First-principles data

1. Si3Ge (P-4m2) with In on 6.25% of the Ge sites (7.5×10²⁰ cm⁻³), ordered alloy, periodic array of neutral dopants, at the undoped r2SCAN lattice, no spin-orbit coupling: TASK on r2SCAN geometries (remark: not checked against measurements) hole Fermi energy Ev − EF of the undoped host at equal hole density in the rigid-band approximation 0.318 eV, D(EF) for rigid bands of the pure host at matched hole density 4e+21 per eV per cm³
2. Ni(EtCp)2 adsorbed on Al/Ni-terminated NiAl(110): r2SCAN+rVV10//rev-vdW-DF2 (remark: the same calculation in rev-vdW-DF2 missed its lab check on binding energies) harmonic free energy of adsorption at 10 Pa and 200 °C 0.46 eV, harmonic free energy of adsorption at 10 Pa and 300 °C 0.76 eV, harmonic free energy of adsorption at 10 Pa and 400 °C 1.06 eV
3. Si-O scission by HF (aqueous, HSQ cluster model SiH2(OSiH3)-OSiH3), 3 additional explicit water molecules, 1 M etchant, associative mechanism: ωB97M-V/SMD//B3LYP-D4 (remark: this method missed its lab check) gas-phase electronic contribution to ΔG‡ at 25 °C 37.8 kJ mol⁻¹, solvation contribution to the Gibbs free energy of activation (implicit solvent, 25 °C) -45.5 kJ mol⁻¹, ZPE correction to the activation free energy at 25 °C 3.2 kJ mol⁻¹, thermal enthalpy contribution to ΔG‡ at 25 °C -2.4 kJ mol⁻¹, ΔG‡ − ΔH‡ at 25 °C (entropic term, −TΔS‡) 57.9 kJ mol⁻¹
4. [VO2(H2O)4]⁺(aq) + C3H4O4(aq) ⇌ [VO2(C3H4O4)(H2O)3]⁺(aq) + H2O, ligand, in any protonation state: malonate: ωB97M-V/SMD//B3LYP-D4 with 12 explicit outer waters (remark: not checked against measurements, and ωB97M-V/SMD's mean absolute error on binding constants is 1.8 log units) log10 equilibrium constant (25 °C) -3.5, standard free energy of reaction (ΔG°_r, 25 °C) 20.0 kJ mol⁻¹
5. ZrO2 in the polar orthorhombic Pca2_1 structure doped with Si at 6.25% of cation sites and containing uncompensated O vacancies at 1.56% of O sites, stress-free boundary conditions, one quasirandom Zr30Si2O63 simulation cell, whole-cell polarization switching that swaps polar and spacer layers: r2SCAN+rVV10 (remark: this method missed its lab check; real films switch at far lower fields) theoretical intrinsic coercivity from the steepest slope of the polarization-reversal path, forward 20.3 MV/cm, homogeneous-switching coercive field from the path's steepest slope, backward 6.5 MV/cm
6. formation of [Fe(CN)2(H2O)4] from [Fe(CN)(H2O)5]⁺ and CN⁻ in aqueous solution with loss of H2O, ligand, in any protonation state: cyanide: ωB97M-V/C-PCM//B3LYP-D4 with no outer waters (remark: the same calculation in ωB97M-V/SMD missed its lab check) log10 of the stability constant at 25 °C 6.8
7. hydrogen interstitial (H_i) in a-InGaZnO4 quenched at a rate of 270 K/ps, electron chemical potential at the CBM, ½H2 as the reservoir: DD-PBE0 (remark: a learned potential made the glass; not checked against measurements) formation energy spread (1σ) over sites at charge +1 0.24 eV, std. dev. of ΔEf among defect sites (charge state -1, only hydride sites kept at -1) 0.35 eV
8. one adsorbed Ag atom at an A-type step (square, {100}-like step face) on Ag(111): transition-state theory on r2SCAN+rVV10 (remark: this method missed its lab check on barriers; the prefactor is assumed, and may be tenfold off) exchange rate per path for step descent at 25 °C 3.7e+06 s⁻¹, exchange rate per path for step descent at 100 °C 4.8e+07 s⁻¹, exchange rate per path for step descent at 250 °C 9e+08 s⁻¹, exchange rate per path for step descent at 400 °C 4.6e+09 s⁻¹
9. amorphous In-Zn oxide (In:Zn = 1:5), Zn atom (with a share of the trapped electrons; neighbours O at 1.91, 1.97 and 2.32 Å; nearest metal Zn at 2.48 Å; 4.25 Å from the defect) at interstitial H (charge -1; as a hydroxyl; nearest metals Zn at 2.4 Å, Zn at 2.5 Å, In at 2.6 Å, Zn at 2.7 Å and In at 2.9 Å): HSE06 ΔSCF on r2SCAN geometries (remark: not checked against measurements; a learned potential made the glass; it may ionize in a larger cell; metals trap two of the electrons, and in HSE06 such forms are almost never as stable as charge +1; without the cell's charged background, about 0.2 eV higher per unit of positive charge) Zn 2p chemical shift in binding energy, referenced to the average of all Zn sites in the defect-free film -0.27 eV
10. Ti(CH3NCH2)(N(CH3)2) adsorbed on Si-terminated C49-TiSi2(021) (axes a < c < b): optB88-vdW//rev-vdW-DF2 (remark: the same calculation in rev-vdW-DF2 missed its lab check) ΔE_form (ref. Ti(s), CH4(g), NH3(g), H2(g)) 1.18 eV
11. rutile-phase TiO2 containing 2 Nd in place of Ti and 1 vacant O site per 8 formula units, lowest-energy configuration found, relaxed to zero stress, space group P1, parent rutile axes with a ≤ b: DFT-PBEsol (remark: not checked against measurements; the rutile cell is partly reconstructed; undoped rutile TiO2 comes out much too soft; includes local shifts around the defects) average Ti polar off-centering along a 0.032 Å, average b-axis polar displacement of titanium atoms 0.044 Å, mean Ti polar displacement ⟨uc⟩ 0.020 Å, P_ionic from formal oxidation states 6.1 μC cm⁻²
12. amorphous oxide of Ga and Zn in the atomic ratio 1:5, O atom (bonded to 4 Zn; 3.48 Å from the defect) at an O vacancy (charge +2; the missing O was bonded to 4 Zn; nearest metals Zn at 2.3 Å, Zn at 2.7 Å, Zn at 2.8 Å, Zn at 3.4 Å and Zn at 3.7 Å): LAK on r2SCAN geometries (remark: such values missed their lab check; a learned potential made the glass) ¹⁷O QCC (C_Q) 2.03 MHz
13. amorphous multicomponent oxide with In, Ga and Zn cations in a mole ratio of 1:3:6, Zn atom (bonded to 4 O; to 5 O without the defect; 3.89 Å from the defect) at an O vacancy holding one H (charge -1; as H on metal; the missing O was bonded to 1 Ga and 3 Zn; nearest metals Ga at 1.8 Å, Zn at 1.9 Å, Zn at 2.2 Å, Zn at 2.6 Å and Zn at 3.3 Å): DFT-r2SCAN (remark: not checked against measurements; a learned potential made the glass; metals trap two of the electrons, and in HSE06 such forms are almost never as stable as charge +1; without the cell's charged background, about 0.2 eV higher per unit of positive charge; with the core hole its sign may differ) Zn 1s XPS binding energy shift (initial-state approximation) referenced to the mean of all Zn sites in the defect-free film -0.09 eV, initial-state contribution to the Zn 1s binding energy shift, referenced to the same atom with no defect present -0.19 eV
14. SiOCH, modeled as methylated amorphous SiO2 with 2.8 Si-CH3 and 1.4 OH per nm², reaction O-H* + Ru(cymene)(chd) → O-Ru(cymene)(chd·H)* (Ru(cymene)(chd) = (1,3-cyclohexadiene)(p-cymene)ruthenium), 1.45 nm² supercell, gas pressure 10 Pa: transition-state theory on rev-vdW-DF2//r2SCAN+rVV10 (remark: this method missed its lab check on sticking probabilities; a lower path may exist; one patch of a glass that a learned potential made; the slab may have a lower form) Arrhenius activation energy for reaction from the adsorbed state (250 °C) 0.90 eV, log10 of the forward rate constant from the adsorbed state (s⁻¹) at 250 °C 3.3, log10 of the backward rate constant (s⁻¹) at 250 °C 7.6, log10(r_fwd / s⁻¹) per site at 250 °C, reverse reaction neglected -5.2
15. an isolated pair of neutral Li and Pb atoms, lowest electronic state found, classical scattering by the repulsive part of the potential, by centre-of-mass energy: scalar-relativistic LDA (remark: not checked against measurements) diffusion cross section at 100 eV 2.42 Å², diffusion cross section at 300 eV 1.30 Å², diffusion cross section at 1000 eV 0.572 Å², diffusion cross section at 3000 eV 0.240 Å²
16. gas-phase dissociative electron attachment e⁻ + YMeCl2 → YMeCl + Cl⁻: r2SCAN-D4//ωB97X-D3(BJ) (remark: not checked against measurements) 0 K thermochemical threshold energy 1.75 eV
17. CH3OH(ads) on CoSi2(110) with Co/Si termination: detailed balance with unit sticking on optB88-vdW//rev-vdW-DF2 (remark: the same calculation in rev-vdW-DF2 missed its lab check on binding energies) log10(k_des/s⁻¹) at 200 °C 9.3, log10(k_des/s⁻¹) at 300 °C 10.4, log10(k_des/s⁻¹) at 400 °C 11.2
18. O at the coincidence interface of Cu(111) with β-Si3N4(0001), substituting on the most open Cu site, one solute atom per 0.50 nm², matched at 9:1 surface cells, rotated by 0°, Si3N4 strained by -0.3% and -0.3%: DFT-r2SCAN (remark: not checked against measurements; an idealized interface, with no sites tried inside the Si3N4) solute segregation energy, referenced to an interstitial site in bulk Cu (negative values favour segregation) -0.48 eV
19. amorphous phase of La2Si2O7, reaction La-O + H2O → La-OH + H-O of one molecule with one La-O bond, attack at the La of one LaO8 unit, on a typical 2.43 Å bond whose leaving O is linked to 1 Si and 2 La at 108° and 157° to it: rev-vdW-DF2 on r2SCAN+rVV10 geometries (remark: not checked against measurements; a learned potential made the glass; other bonds change too; the search is unsure in glasses with a metal) pre-reactive complex energy relative to the separated reactants (free molecule and empty glass) 0.20 eV
20. Rh2Ga9 in Pc, no. 7, r²SCAN geometry, b < a < c setting: DFT-PBEsol mean Fermi velocity vF 5.26 ×10⁵ m/s
21. W on Hf's site in free-standing monolayer 1T-HfSe2: r2SCAN+rVV10 (remark: such values missed their lab check) transition level ε(2+/1+) measured from the VBM -0.38 eV, transition level ε(2+/1+) measured down from the CBM 1.33 eV, (+2/+1) charge transition level relative to the vacuum level -6.27 eV, transition level ε(1+/0) measured from the VBM 0.02 eV, transition level ε(1+/0) measured down from the CBM 0.93 eV, (+1/0) charge transition level relative to the vacuum level -5.88 eV
22. atomic N adsorbed on fluorinated monoclinic HfO2(001), with 7.6 bridging F per nm², θ = 0.95 nm⁻²: rev-vdW-DF2//r2SCAN+rVV10 (remark: not checked against measurements; one of several forms of this termination; the surface is metastable, as it has a lower form; a bond of the surface opens) adsorbate binding energy Eb (more negative = stronger binding) -1.91 eV, adsorption energy E_ads, with ½ E(N2) as the adsorbate reference 3.24 eV
23. clean Ru(0001) vs. amorphous SiO2 with 4.1 OH/nm², initial uptake of RuO4 after the inhibitor 1,3-dimethylimidazol-2-ylidene (100 Pa; a full layer wherever it stays), p_precursor = 10 Pa: transition-state theory on rev-vdW-DF2//r2SCAN+rVV10 (no better than guessing on published processes) (remark: this method missed its lab check on sticking probabilities; first steps on ideal surfaces, not a film's selectivity; one patch of a glass that a learned potential made; the limits are for a further step that takes 1 s or no time; the slab has a lower form; this approach missed its lab check on selectivity; uptake on Ru(0001) may be too high; uptake on SiO2 may be too high) lower limit of the common logarithm of the Ru(0001)-to-SiO2 uptake-rate ratio at 350 °C 9.6, upper bound of log_10(r_Ru(0001)/r_SiO2), r = uptake rate, at 350 °C 21.9
24. amorphous phase of Ga2O3, reaction Ga-O + H2O → Ga-OH + H-O of one molecule with one Ga-O bond, attack at the Ga of one GaO4 unit, 1.82 Å bond taken as typical, leaving O shared by 3 Ga at 119° and 133° to this bond: rev-vdW-DF2 on r2SCAN+rVV10 geometries (remark: the same calculation in r2SCAN+rVV10 missed its lab check on reaction energies; a learned potential made the glass; other bonds change too; the search is unsure in glasses with a metal; the attacked bond doesn't fully break) ΔE_rxn (vs. free molecule + empty glass, negative = favourable) -0.12 eV